DFT results

formula; symmetry; method; remark; energy relative to the Imma order with 46% unlike pairs [meV/atom]
Ag₂MgSe₄Te; Cmmm, #65; WC; doubtful: it includes the strain energy of another functional's geometry; 99.87